Computed values

compound & space group & method & formation energy from the elements [eV per atom] \\
\hline
titanium rhenium silicide TiReSi & P$\bar{6}$2m & r2SCAN meta-GGA & -0.79 \\